Calculated properties

rVV10 gives TaMo3S4Se2Te2 (space group No. 156) a mass density of 6.549 g/cm3, a mean NN distance of 2.571 angstrom, a cell parameter a of 3.370 angstrom, a unit cell dimension c of 26.04 angstrom and an average nearest-neighbor distance at the 6-coordinate Ta site of 2.502 angstrom.
HSE predicts that FeNi7 (space group No. 225) (cell parameters taken from FePd7) has a density of electronic states g(E) within roughly 0.2 eV on either side of the Fermi level of 0.548 states/eV per atom, a spin polarisation of the electronic states near the Fermi level of -47.79 % and a highest spin moment of any atom of 3.577 μB.
LDA gives TaPt (space group Pmma) (-2% uniaxial strain along [001]) a density of electronic states g(E) within roughly 0.2 eV on either side of the Fermi level of 0.809 states/eV per atom and an average Fermi velocity of 3.986 10⁵ m/s.
HSE gives NaAg3ZrS4 (space group P-43m) a calculated band gap Eg of 2.39 eV.
HSE predicts that Ti6NbAlC4 (space group No. 187) has a density of electronic states g(E) within roughly 0.4 eV on either side of the Fermi level of 0.349 states/eV per atom.
HSE gives B6Ge (space group No. 166) a calculated band gap Eg of 0.00 eV.
PET-OMat-S (machine-learned potential) predicts that Mn3Si4 (space group I4/mmm) has a cell volume per atom of 11.2 Å3/atom.
GGA-PBEsol predicts that K2Ca2IBr5 (space group No. 38) has a mean electronic dielectric constant ε∞ of 3.246 and a long-wavelength index of refraction (isotropic average) of 1.802.
HSE predicts that Cs4Mg2Cd2As3P (space group No. 42) has a mean interatomic distance between arsenic and its 4 nearest neighbouring atoms of 2.775 angstrom.
SevenNet-0 (machine-learned potential) predicts that Sr3CaN2Br2 (space group No. 166) has a B0 of 47 GPa.
GAM gives Ba2PSbO6 (space group No. 225) (remark: without LO-TO splitting) an ω_max(Γ) of 646 cm-1.
PET-OMat-S (machine-learned potential) gives Na2AuCl (space group No. 225) a cell volume per atom of 23.7 Å3/atom.
GGA-PBEsol gives Ta4MoPd (space group No. 123) a basal-plane ρλ of 9.323 10⁻¹⁶ Ω m², a ρλ along the c-axis of 11.16 10⁻¹⁶ Ω m², a Hill-averaged Poisson ratio of 0.367, a polycrystalline longitudinal elastic wave velocity vl of 4.534 km/s, a S-wave velocity of the polycrystalline material of 2.075 km/s and a Debye temperature from elastic constants of 272.1 K.
r²SCAN predicts that magnesium boron nitride (space group No. 123) ((001) biaxial strain, ε = +1%) has a cell parameter a of 3.108 angstrom, a unit cell dimension c of 7.819 angstrom, a mass density of 2.765 g/cm3, a mean NN distance of 1.750 angstrom, a d_min(B–first shell) of 1.342 angstrom and a largest B–ligand distance in the first coordination shell of 1.342 angstrom. Measurements on Mg3BN3 (tetragonal, high-pressure phase) find a density of 2.75 g/cm³.
HSE gives ZnHOF (space group No. 31) (remark: doubtful: it includes the strain energy of another functional's geometry) a relative energy vs. the R3m polymorph of 8.28 meV per atom.
GGA-PBEsol predicts that Sn5Ge4Si (space group Imm2) (at 2 GPa) (remark: without LO-TO splitting) has an ω_max(Γ) of 339 cm-1.
GGA-PBEsol gives FrLuS2 (space group P63/mmc) (remark: without LO-TO splitting) an ω_max(Γ) of 281 cm-1.
HSE12 predicts that ThCr2Si2-type SrCo2Si2 has a wavenumber of the lowest-lying optical phonon at the Brillouin zone centre (negative if imaginary) of 155.0 cm-1.
SevenNet-0 (machine-learned potential) gives NaRhF6 (space group No. 148) (remark: doubtful: it relaxed to a cell whose proportions differ from the given one's by over 8%) a wavenumber of the lowest-lying optical phonon at the Brillouin zone centre (negative if imaginary) of 42.10 cm-1.
HSE gives Ag3Sn (space group No. 194) a calculated band gap Eg of 0.00 eV. Experiment gives Ag3Sn (Pmmn) a band gap of 0 eV (a metal, no gap).
rVV10 gives WZrS2Se2 (space group No. 156) ((0001)-plane biaxial strain: +1.6%, cell clamped out of plane) a density of electronic states g(E) within roughly 0.2 eV on either side of the Fermi level of 0.345 states/eV per atom, an E_strained − E_unstrained of 6.816 meV per atom and a mean in-plane stress σ∥ (positive = tensile) of 2.982 GPa.
r2SCAN-L predicts that Hf2V2CN3 (space group No. 123) has a density of electronic states g(E) within roughly 0.2 eV on either side of the Fermi level of 0.419 states/eV per atom and a spin polarisation of the electronic states near the Fermi level of 37.55 %.
HSE06+D3 gives Si2STe3 (space group No. 8) a calculated band gap Eg of 1.65 eV.
LDA gives Ga5AlP4As2 (space group No. 156) (-2% axial strain in the [11-20] direction) a cell volume per atom of 20.5 Å3/atom.